Within r²SCAN+rVV10, the (0 0 1) triclinic GaInSe₃TeZn surface (space group P1) (outermost layer half a plane of Ga, subsurface 2 Se, from the bulk band edges) is found to have an ionization energy of 6.28 eV.
Within r²SCAN+U, the (10-11) rhombohedral O₆Sc₃V surface (space group R-3) (outermost layer half a plane of V, subsurface O, from the bulk band edges) is found to have an ionization energy of 4.59 eV.